{"compound": "In1 Pt3 Sn5", "space_group": "Imm2, #44", "system": "H interstitial defect (H_i)", "method": "BEEF-vdW", "change in total magnetization of the cell upon insertion of one H atom [μ_B]": 0.00}
{"compound": "Ga1 Ge3 Ti2", "space_group": "Pmma, #51", "system": "H interstitial defect (H_i)", "method": "r2SCAN", "change in total magnetization of the cell upon insertion of one H atom [μ_B]": 0.00}
{"compound": "Rh2InGa", "space_group": "P4/mmm", "system": "interstitial H", "method": "revTPSS", "change in total magnetization of the cell upon insertion of one H atom [μ_B]": 0.00}
{"compound": "N5 Nb1 Ti4", "space_group": "R-3m, #166", "system": "H interstitial defect (H_i)", "method": "r2SCAN", "change in total magnetization of the cell upon insertion of one H atom [μ_B]": 0.00}
{"compound": "Ge6 Lu2 Pt1", "space_group": "C2/m, #12", "system": "H interstitial defect (H_i)", "method": "r2SCAN", "change in total magnetization of the cell upon insertion of one H atom [μ_B]": 0.00}
{"compound": "Ir4GeAs3", "space_group": "Pm", "system": "interstitial H", "method": "r2SCAN", "change in total magnetization of the cell upon insertion of one H atom [μ_B]": 0.00}
{"compound": "C8 Ta1 Ti7", "space_group": "Fm-3m, #225", "system": "H interstitial defect (H_i)", "method": "r2SCAN", "change in total magnetization of the cell upon insertion of one H atom [μ_B]": 0.00}
{"compound": "ScAlO3 perovskite", "system": "H interstitial defect (H_i)", "method": "SCAN", "change in total magnetization of the cell upon insertion of one H atom [μ_B]": 1}
{"compound": "ScNb11N20", "space_group": "Pm", "system": "interstitial H", "method": "r2SCAN", "change in total magnetization of the cell upon insertion of one H atom [μ_B]": 0.00}
{"compound": "Mn1 Rh1 Sc2", "space_group": "Fm-3m, #225", "system": "H interstitial defect (H_i)", "method": "r2SCAN", "change in total magnetization of the cell upon insertion of one H atom [μ_B]": 0.06, "drop in the cell's total magnetization with one H atom added [μ_B]": -0.06}
{"compound": "Be4 Cu1 Pt1", "space_group": "F-43m, #216", "system": "H interstitial defect (H_i)", "method": "MS2", "change in total magnetization of the cell upon insertion of one H atom [μ_B]": 0.00}
{"compound": "Tb6 Te8 Y1", "space_group": "Fm-3m, #225", "system": "H interstitial defect (H_i)", "method": "r2SCAN+rVV10", "remark": "4f moments left out", "change in total magnetization of the cell upon insertion of one H atom [μ_B]": 0.00}
{"compound": "r-TiAl2", "system": "H interstitial defect (H_i)", "method": "OFR2", "change in total magnetization of the cell upon insertion of one H atom [μ_B]": 0.00}
{"compound": "C4 V3 W1", "space_group": "Pm-3m, #221", "system": "H interstitial defect (H_i)", "method": "r2SCAN", "change in total magnetization of the cell upon insertion of one H atom [μ_B]": 0.00}
{"compound": "V2Re", "space_group": "P-3m1", "system": "interstitial H", "method": "r2SCAN", "change in total magnetization of the cell upon insertion of one H atom [μ_B]": 0.00}
{"compound": "Fe7 Sn1", "space_group": "Im-3m, #229", "system": "H interstitial defect (H_i)", "method": "r2SCAN", "change in total magnetization of the cell upon insertion of one H atom [μ_B]": 0.38, "drop in the cell's total magnetization with one H atom added [μ_B]": -0.38}